First-principles data

Mo(110)-(2×1)-O (θ = 1/2, 3-fold hollow sites), surface Mo atom (bonded to O, H and 10 Mo; 1.2 Å below the adsorbate-free surface's top heavy atom; one of 5 alike) beside reacted trisilylamine (split into H6NSi3 (on Mo and O) and 3 × H (on Mo)), coverage 0.89 × 10¹⁴ cm⁻²
functional: PBEsol ΔSCF on r2SCAN+rVV10 geometries
remark: its lab check passed, but had no case like this; other products may be lower
EB(Mo 3d5/2) (EF = 0, calibrated to one experimental line): 227.96 eV
molybdenum 3d5/2 core-electron binding energy shift (ΔCEBE) from the same level in the substrate: 0.07 eV